DFT results

Compound	Case	Functional	Remark	Result
an adlayer of atomic H on Si-terminated hexagonal MoSi2(10-11)	1.07 nm² cell	optB88-vdW//rev-vdW-DF2	not checked against measurements	adlayer formation energy per adsorbate at 16.9/nm², with gas-phase H2 as the reference state -0.19 eV; adlayer formation energy per adsorbate at 20.6/nm², with gas-phase H2 as the reference state -0.09 eV
an adlayer of NH on Mo(111)	1.2 nm² cell	r2SCAN+rVV10//rev-vdW-DF2	-	mean formation energy per adsorbate at 0.8 per nm², against NH3(g) and H2(g) -0.94 eV; mean formation energy per adsorbate at 3.3 per nm², against NH3(g) and H2(g) -1.06 eV; mean formation energy per adsorbate at 5.8 per nm², against NH3(g) and H2(g) -0.93 eV; mean formation energy per adsorbate at 7.5 per nm², against NH3(g) and H2(g) -0.88 eV